zinc-blende silicon carbide, Pb incorporated on the C sublattice, neutral | r2SCAN + T-matrix and Boltzmann transport (remark: this method missed its lab check) | n_defect for a 10% reduction in κL at 300 K 1.9e+18 per cm³ | n_defect for a 50% reduction in κL at 300 K 3.2e+19 per cm³
zinc-blende boron phosphide in F4̄3m, S incorporated on the P sublattice, charge +1, no free-carrier scattering | r2SCAN + T-matrix and Boltzmann transport (remark: this method missed its lab check on dopants that give free carriers) | n_defect for a 10% reduction in κL at 300 K 2.2e+20 per cm³
zinc-blende InP in F-43m, Mo on In's site, charge +1, 2 unpaired electrons, no free-carrier scattering | HSE06 (partly with r2SCAN force constants) + T-matrix and Boltzmann transport (remark: the same calculation in r2SCAN missed its lab check on dopants that give free carriers; the defect's scattering is probably a little low; leaves out scattering by the defect's spin or reorientation) | n_defect for a 10% reduction in κL at 300 K 1e+19 per cm³ | n_defect for a 50% reduction in κL at 300 K 1.4e+20 per cm³
Si (silicon), substitutional N impurity, charge +1, no free-carrier scattering | HSE06 (partly with r2SCAN force constants) + T-matrix and Boltzmann transport (remark: the same calculation in r2SCAN missed its lab check on dopants that give free carriers) | n_defect for a 10% reduction in κL at 300 K 2.3e+19 per cm³ | n_defect for a 50% reduction in κL at 300 K 5.8e+20 per cm³
GaN (gallium nitride), Pb incorporated on the Ga sublattice, charge +1, no free-carrier scattering, averaged over directions | HSE06 (partly with r2SCAN force constants) + T-matrix and Boltzmann transport (remark: the same calculation in r2SCAN missed its lab check on dopants that give free carriers; the defect's scattering is probably a little low; from a small supercell, whose images affect the defect strongly) | n_defect for a 10% reduction in κL at 300 K 3.3e+18 per cm³ | n_defect for a 50% reduction in κL at 300 K 6.4e+19 per cm³
MgO (magnesium oxide), C interstitial defect, neutral, 2 unpaired electrons | HSE06 (partly with r2SCAN force constants) + T-matrix and Boltzmann transport (remark: the same calculation in r2SCAN missed its lab check; leaves out scattering by the defect's spin or reorientation) | n_defect for a 10% reduction in κL at 300 K 2.5e+19 per cm³ | n_defect for a 50% reduction in κL at 300 K 3.6e+20 per cm³
zinc-blende GeSi, Ni incorporated on the Ge sublattice, ordered model, neutral | r2SCAN + T-matrix and Boltzmann transport (remark: this method missed its lab check; rough, as its electronic state depends on the k-points; the real, disordered material conducts heat much less well) | n_defect for a 10% reduction in κL at 300 K 3.9e+17 per cm³ | n_defect for a 50% reduction in κL at 300 K 1.1e+19 per cm³
alpha-aluminum oxide in R3̄c, Hf incorporated on the Al sublattice, charge +1, no free-carrier scattering, averaged over directions | PBEsol (partly with r2SCAN force constants) + T-matrix and Boltzmann transport (remark: the same calculation in r2SCAN missed its lab check on dopants that give free carriers; the defect's scattering is probably a little low; may not be converged in the phonon mesh) | n_defect for a 10% reduction in κL at 300 K 1.4e+19 per cm³ | n_defect for a 50% reduction in κL at 300 K 2.8e+20 per cm³
GaAs (gallium arsenide), Er incorporated on the Ga sublattice, neutral | PBEsol (partly with r2SCAN force constants) + T-matrix and Boltzmann transport (remark: the same calculation in r2SCAN missed its lab check; from a small supercell, whose images affect the defect strongly) | n_defect for a 10% reduction in κL at 300 K 2.8e+18 per cm³ | n_defect for a 50% reduction in κL at 300 K 8e+19 per cm³
AlN (aluminum nitride), Fe incorporated on the Al sublattice, charge +1, 4 unpaired electrons, no free-carrier scattering, averaged over directions | r2SCAN + T-matrix and Boltzmann transport (remark: this method missed its lab check on dopants that give free carriers; the defect's scattering is probably a little low; leaves out scattering by the defect's spin or reorientation; sensitive to a small gap between the defect's levels) | n_defect for a 10% reduction in κL at 300 K 5e+18 per cm³ | n_defect for a 50% reduction in κL at 300 K 7.3e+19 per cm³
rhombohedral ZnInGaO₄ (indium gallium zinc oxide) in R3m, Y incorporated on the Ga sublattice, ordered model, neutral, averaged over directions | r2SCAN + T-matrix and Boltzmann transport (remark: this method missed its lab check; the real, disordered material conducts heat much less well) | n_defect for a 10% reduction in κL at 300 K 1e+20 per cm³
cubic C (carbon) in Fd3̄m, H interstitial defect, neutral, 1 unpaired electron | r2SCAN + T-matrix and Boltzmann transport (remark: this method missed its lab check; leaves out scattering by the defect's spin or reorientation) | n_defect for a 10% reduction in κL at 300 K 6.2e+18 per cm³ | n_defect for a 50% reduction in κL at 300 K 1.1e+20 per cm³
β-Ga2O3 in C2/m, Zr on Ga's site, octahedral Ga site, charge +1, no free-carrier scattering, averaged over directions | PBEsol (partly with r2SCAN force constants) + T-matrix and Boltzmann transport (remark: the same calculation in r2SCAN missed its lab check on dopants that give free carriers; the defect's scattering is probably a little low) | n_defect for a 10% reduction in κL at 300 K 6.1e+19 per cm³
c-boron nitride, O interstitial defect, neutral | HSE06 (partly with r2SCAN force constants) + T-matrix and Boltzmann transport (remark: the same calculation in r2SCAN missed its lab check; from a small supercell, whose images affect the defect strongly) | n_defect for a 10% reduction in κL at 300 K 6.4e+18 per cm³ | n_defect for a 50% reduction in κL at 300 K 1e+20 per cm³